Calculations on WLiO₃ (space group R3̄c, #167) with HSE06 hybrid DFT yield a computed band gap of 0.00 eV.